Computed values

Task: estimate the DFT-r2SCAN result for Hf6ZnIn (space group P4/mmm).
Answer: ΔE_f -0.12 eV per atom